Compound	Case	Theory	Remark	W 4f7/2 binding energy (referenced to the Fermi level, calibrated to one measured line) [eV]	Binding energy offset of the tungsten 4f7/2 photoemission peak from the substrate's own peak [eV]
pristine W(110)	surface W atom (bonded to H and 10 W, and to Si of the adsorbate; level with the adsorbate-free surface's top heavy atom; one of 2 alike) beside the adsorbed product of the step SiH2* → SiH* + H* (earlier: SiH4 dissociates at its bond to H, then the fragment gives H to the face), coverage 0.88 per nm²	PBEsol ΔSCF on r2SCAN+rVV10 geometries	its lab check passed, but had no case like this; the product may have lower forms	31.13	-0.26